First-principles data

At the r2SCAN level, an O atom (bonded to 2 Ga and 1 Zn; to 2 Ga and 2 Zn without the defect; 2.34 Å from the defect) at an O vacancy holding two H (charge 0; as two H on metals; the missing O was bonded to 1 Ga and 3 Zn; nearest metals Zn at 1.6 Å, Ga at 1.9 Å, Zn at 1.9 Å, Zn at 3.0 Å and Zn at 3.2 Å) in amorphous GaZnO_x (Ga/Zn = 1/2) (remark: not checked against measurements; a learned potential made the glass; with the core hole its sign may differ) shows an initial-state O 1s core-level binding energy shift relative to the O average in the defect-free film of -0.51 eV and an O 1s binding energy shift in the initial-state approximation, relative to the same atom without the defect of -0.36 eV.

At the HSE06+rVV10 on r2SCAN+rVV10 geometries level, one Ru atom on free-standing monolayer 1H-MoSe2 with one Mo vacancy (remark: the same calculation in r2SCAN+rVV10 missed its lab check) shows an Eb at the lowest-energy site, relative to the free atom (positive = bound) of 10.57 eV and an energy of the most strongly bound site measured from the adatom state on the pristine sheet of -8.39 eV.

According to HISS, O vacancy with added H near the amorphous HfO2/amorphous In2O3 interface (2.0 angstroms inside the HfO2 (amorphous) from interface 1) (remark: one site in one model; a lower structure may be missing; the passivant doesn't stay bonded at the defect; not checked against measurements) has an energy change on passivation, atoms exchanged with H2 molecules, Fermi level at midgap of amorphous In2O3 (negative if exothermic) of -2.78 eV.

According to HSE06 (relaxed in HSE06), low-density amorphous InGaZnO4 (5.53 g/cm³) with one O atom replaced by N (at an O site with original bond lengths of 1.84 and 1.87 Å (Zn–O) and 2.11 Å (In–O), EF at the CBM, relative to ½N2 and ½O2) (remark: a learned potential made the glass; not checked against measurements, and a related check on crystals missed; one site in one model; may include the glass's own relaxation; the glass itself moved as HSE06 relaxed it) has an E_form, charge state +1 of 5.15 eV, an E_form, charge state 0 of 4.43 eV and an E_form, charge state -1 of 3.67 eV.

According to RPBE//rev-vdW-DF2, AlH2I/Al3Ti(110) (Al-terminated) (remark: the same calculation in rev-vdW-DF2 missed its lab check on binding energies) has a harmonic Gibbs free energy of adsorption at 10 Pa and 200 °C of -0.15 eV, a harmonic Gibbs free energy of adsorption at 10 Pa and 300 °C of 0.12 eV and a harmonic Gibbs free energy of adsorption at 10 Pa and 400 °C of 0.39 eV.

At the scalar-relativistic Hartree-Fock level, the isolated neutral Se–Cd diatomic system (lowest-lying state found, classical elastic scattering, repulsive part of the interaction, vs. relative kinetic energy) (remark: not checked against measurements) shows a cross section for momentum transfer at an energy of 100 eV of 4.62 Å², a cross section for momentum transfer at an energy of 300 eV of 2.98 Å², a cross section for momentum transfer at an energy of 1000 eV of 1.67 Å² and a cross section for momentum transfer at an energy of 3000 eV of 0.871 Å².

According to rev-vdW-DF2, a substitutional Zn atom in the top layer of Rh(110) (remark: this method missed its lab check on pure metals) has a Zn-for-Rh substitution energy vs. solid zinc and rhodium of -1.36 eV and a segregation energy E_seg with respect to the same type of site at a depth of 5.2 Å (negative if this site is favoured) of -0.89 eV.

According to transition-state theory on rev-vdW-DF2//r2SCAN+rVV10 (no better than guessing on published processes), the initial uptake of MoO2Cl2 with no inhibitor on Si(110), with one H on each top Si atom versus amorphous HfO2 with 6.7 OH per nm² (precursor supplied at 10 Pa) (remark: this method missed its lab check on sticking probabilities; first steps on ideal surfaces, not a film's selectivity; one patch of a glass that a learned potential made; the limits are for a further step that takes 1 s or no time; this approach missed its lab check on selectivity; uptake on H-terminated Si(110) is rough) has a lower limit of log10 of the uptake rate on H-terminated Si(110) over that on HfO2 (250 °C) of -11.4, a lower limit of log10 of the uptake rate on H-terminated Si(110) over that on HfO2 (400 °C) of -9.8, a upper limit of log10 of the uptake rate on H-terminated Si(110) over that on HfO2 (250 °C) of -10.0 and a upper limit of log10 of the uptake rate on H-terminated Si(110) over that on HfO2 (400 °C) of -8.7.

According to LAK on r2SCAN geometries, a Ga atom (bonded to 5 O at 1.89 to 2.01 Å) in a-Ga2O3 (non-defective cell, melt-quench realization 1) (remark: such values missed their lab check; a learned potential made the glass) has a ⁷¹Ga quadrupolar coupling constant C_Q of 11.8 MHz.

According to r2SCAN, the 13 O atoms (those within 4 Å of the defect) at an O vacancy holding one H (charge +1; as H on metal; the missing O was bonded to 1 In and 3 Zn; nearest metals Zn at 1.9 Å, Zn at 1.9 Å, Zn at 1.9 Å, In at 2.4 Å and Zn at 3.4 Å) in amorphous In-Ga-Zn oxide (In:Ga:Zn = 1:1:4) (remark: not checked against measurements; a learned potential made the glass; without the cell's charged background, about 0.2 eV higher per unit of positive charge) has an average initial-state O 1s BE shift vs. the same atoms in the defect-free cell of 0.19 eV.

At the HSE06 on r2SCAN+rVV10 geometries level, polar orthorhombic (Pca21) HfO2 with Mg on 3.12% of the cation sites and compensating vacancies on 1.56% of the O sites (clamped to the polar phase's (001) plane at -1% biaxial strain, in its own lowest orientation, one quasi-random Hf31MgO63 cell) (remark: not checked against measurements) shows a relative energy with respect to the ferroelectric Pca2_1 film of 0.0 meV per formula unit.

At the optB88-vdW//rev-vdW-DF2 level, SiHSiH* dissociation to 2 SiH* on Ru(10-15) (remark: not checked against measurements; an adsorbate has partly split) shows a ΔEr (each adsorbed species calculated separately) of -0.13 eV.

At the r2SCAN-D4//ωB97X-D3(BJ) level, the gas-phase reaction Si(CH3)3(N(CH3)2) + cyclo[OSiH2OSiH2] → Si(CH3)3(OSiH2OSiH2N(CH3)2) (second reactant: a molecular model of a siloxane ring of two Si; surface modeled: silica) (remark: not checked against measurements) shows an enthalpy change of the reaction at 298 K of -163.1 kJ mol⁻¹.

According to HSE06 ΔSCF on r2SCAN+rVV10 geometries, a Si atom (in Cl3Si; bonded to 3 Cl, and to O of the surface) of the adsorbed product of the step O-H* + SiCl4 → O-SiCl3* + HCl on α-Al2O3 (0001) (hydroxylated, bridging OH: 15.3 nm⁻²) (surface concentration Γ = 0.73 nm⁻²) (remark: not checked against measurements; the product may have lower forms) has a ΔEB(Si 2p3/2) relative to Si bound to 4 Cl in SiCl4(g) of -2.45 eV.

At the PBEsol on r2SCAN geometries level, a knocked-on nitrogen atom in Si3N4 (β-Si3N4 structure type, one 17.2 eV recoil event along [-0.01 0.26 -0.26 -1] from a site on a threefold rotation axis with 3-fold silicon coordination, directed 64° away from a bonded neighbour, nitrogen atom 2.4 Å ahead lying 1.5 Å off the initial line of flight, 182-atom supercell at 0 K) (remark: not checked against measurements) shows a trajectory's peak potential energy above that of the defect-free crystal of 13.00 eV.

At the rev-vdW-DF2//r2SCAN+rVV10 level, an inhibitor layer of pentanenitrile (bound by BuCN → C5H8N* + ½ H2) on bare TiN(100) (1.78 nm² cell) (remark: r2SCAN+rVV10 missed its lab check on layers' densities and losses) shows a differential reaction energy per molecule between coverages of 0 and 0.6 nm⁻² of -0.95 eV, a differential reaction energy per molecule between coverages of 0.6 and 1.1 nm⁻² of -1.02 eV, a differential reaction energy per molecule between coverages of 1.1 and 1.7 nm⁻² of -1.00 eV, a differential reaction energy per molecule between coverages of 1.7 and 2.2 nm⁻² of -1.13 eV, a differential reaction energy per molecule between coverages of 2.2 and 2.8 nm⁻² of -0.95 eV and a differential reaction energy per molecule between coverages of 2.8 and 3.4 nm⁻² of -0.28 eV.

At the HSE06 level, polar orthorhombic (Pca21) Hf0.5Zr0.5O2 with Sc on 12.5% of the cation sites and compensating vacancies on 3.12% of the O sites (stress-free, one quasi-random Hf14Zr14Sc4O62 cell, single domain, axis 1 the long one and 3 along the polarization as counted from fluorite) (remark: not checked against measurements) shows a piezoelectric modulus d31 of 0.0 pm/V, a piezoelectric modulus d32 of -3.0 pm/V, a piezoelectric modulus d15 of -0.8 pm/V and a piezoelectric modulus d24 of 8.6 pm/V.

At the DD-r2SCAN level, Al-site Cu in rhombohedral AlLaO3 (R-3c) (most favourable atomic arrangement for each defect charge) (remark: rough, as the host's stress is far from linear; not checked against measurements) shows a pressure coefficient of ε(-1/-2) − EV of 38 meV/GPa and a pressure dependence of the (-1/-2) level depth below EC, d(EC − ET)/dP of -47 meV/GPa.

At the B2GP-PLYP-D3(BJ)//ωB97X-D3(BJ) level, gaseous PtCl4 (name: platinum tetrachloride) (remark: not checked against measurements; an electronic state is unsure) shows an IP_vert of 10.96 eV.

At the rev-vdW-DF2 level, bond scission in Mo(HF)NF* to give MoNF* and HF* on a β-Mo2N(001) slab terminated by Mo and N atoms (remark: this method puts whole depositions too far uphill) shows a ΔEr (each adsorbed species calculated separately) of -0.29 eV.

According to scalar-relativistic r2SCAN, the isolated neutral Ne–V diatomic system (lowest electronic state found, classical scattering, repulsive part of the potential, Ne projectile on a stationary V target, lab-frame energy) (remark: not checked against measurements) has a nuclear stopping cross section at 140 eV of 146 eV Å², a nuclear stopping cross section at 419 eV of 232 eV Å², a nuclear stopping cross section at 1396 eV of 372 eV Å² and a nuclear stopping cross section at 4188 eV of 483 eV Å².

According to ωB97M-V//ωB97X-D3(BJ), the gas-phase dissociation MgMe(OH)⁺ → MgMe + OH⁺ (remark: not checked against measurements) has a dissociation energy at 0 K of 8.71 eV.

According to r2SCAN, Hf-site Cu in ordered Hf0.5Zr0.5O2 (Pc) (net magnetization 3 μB (q = +2), 4 μB (q = +1), metastable geometry for q = +2) (remark: the same atoms are lower as another defect; may be a broken-symmetry spin state; one charge is never the lowest (negative U); the spin is unsure; one charge would lose its carrier to a band; the host itself traps this carrier about as well; this method missed its lab check) has a transition level ε(+1/+2) measured from the VBM of -0.20 eV and a transition level ε(+1/+2) measured down from the CBM of 4.67 eV.

According to ωB97M(2) with measured sublimation enthalpies and rev-vdW-DF2's formation energy of the solid, the reaction RhCl(CO)2(g) + 4/3 Al(CH3)3(g) → RhAl(s) + 1/3 AlCl3(g) + 2 CO(g) + 4 CH3(g) (remark: the same calculation in ωB97M-V missed its lab check) has a change in enthalpy on reaction, ΔH, at 298 K of 3.60 eV.

At the LDA level, polar orthorhombic (Pca21) Hf0.5Zr0.5O2 with Sn on 12.5% of the cation sites (zero stress, single Hf14Zr14Sn4O64 SQS, homogeneous polarization switching via the tetragonal phase) (remark: not checked against measurements; the tetragonal structure is no minimum here, so the path may pass by others) shows an activation barrier for ferroelectric switching of 51.4 meV per formula unit, a total energy change on polarization reversal with the dopant configuration frozen of 0.3 meV per formula unit and a Ps = ΔP/2 along the c axis of 53.6 μC cm⁻².

At the B2GP-PLYP-D3(BJ)//ωB97X-D3(BJ) level, gaseous GeH2(vinyl) (name: dihydrido(vinyl)germanium) (remark: not checked against measurements) shows an IP_vert of 7.78 eV, an IP_ad of 7.05 eV, an E(neutral) − E(anion) with both at the neutral equilibrium geometry of 0.92 eV, an adiabatic electron affinity Eea of 1.51 eV and a vertical electron detachment energy of the anion of 2.05 eV.

At the r2SCAN with HSE06 band edges level, the K interstitial in ferroelectric orthorhombic ZrO2 (remark: a lower state may be missing; the carriers may be the host's own; a further charge may be stable) shows a max. stable charge state q of 1 e and a q_min (lowest stable charge state) of 0.00 e.

According to r2SCAN, polar orthorhombic (Pca21) HfO2 with Be on 3.12% of the cation sites and compensating vacancies on 1.56% of the O sites (stress-free, one quasi-random Hf31BeO63 cell, single domain, axis 1 the long one and 3 along the polarization as counted from fluorite) (remark: not checked against measurements) has a piezoelectric modulus d33 of -2.6 pm/V, a piezoelectric modulus d31 of -3.8 pm/V, a piezoelectric modulus d32 of -1.8 pm/V, a piezoelectric modulus d15 of -3.0 pm/V, a piezoelectric modulus d24 of 5.8 pm/V and a d33,f of a substrate-clamped film along the c axis of -4.14 pm/V.

At the r2SCAN-D4//ωB97X-D3(BJ) level, the reaction NiCl(NH2)(g) + e⁻ → NiCl(g) + NH2⁺(g) + 2e⁻ (remark: not checked against measurements) shows a thermochemical reaction threshold ΔE(0 K) of 14.52 eV.

At the DD-PBE0 on HSE06 geometries level, an O-site vacancy in tetragonal GeO2 (charge +1, spin 1/2, about C2v symmetry, nucleus: Ge with 6 O at 1.87 to 1.91 Å, 3.42 Å from the atom with the most spin, mean of 4 alike) (remark: this charge is never the stable one) shows an e²qQ/h of ⁷³Ge of 16.8 MHz and a Voronoi spin population of the atom of 0.004 electrons.

At the ωB97M-V//ωB97X-D3(BJ) level, the dissociation of gas-phase SnBr3I⁺ into SnBr3⁺ and I (remark: not checked against measurements) shows a dissociation energy at 0 K of 0.77 eV.

According to r2SCAN+rVV10, the reaction [C2H3O2]* + Ru(tmm)(CO)3 → [C2H3O2]Ru(tmm)(CO)2* + CO (Ru(tmm)(CO)3 = tricarbonyl(trimethylenemethane)ruthenium) at a full inhibitor layer of acetic acid (bound by AcOH + OH* → C2H3O2* + H2O; 3.4 per nm²), less one molecule per cell, on model native oxide of W: a-WO3, 4.1 OH nm⁻² (lateral cell area: 1.46 nm²) (remark: an unconfirmed saddle; one patch of a glass that a learned potential made) has a qB(reacting O, TS) from Bader charge analysis of -1.19 e, a qB(reacting Ru, TS) from Bader charge analysis of 0.89 e and a qB(reacting C, TS) from Bader charge analysis of 1.16 e.